DFT results

Calculations on Rh substituting for Ta in TaB2 in P-3m1 (1 in 18) with r2SCAN yield a substitution energy of 1.5 eV.
Calculations on Ba6Au3As2P in #71 with r2SCAN yield an average volume per atom of 31 A^3/atom.
Calculations on the neutral vanadium vacancy (Vac_V) (8-fold site) in V5P3N in #193 (36-atom supercell) with r2SCAN yield an average outward displacement of the defect's nearest neighbors of -0.076 Å and a maximum displacement of a host atom from its unrelaxed position of 0.096 Å.
Calculations on Sn3GeSSe7 in #156 with PBEsol+D3(BJ) yield a computed E_LUMO − E_HOMO of 0.149 eV.